DFT results

La2NiMnO6 (space group P21/c) by r²SCAN+U → electron effective mass 1.30 electron masses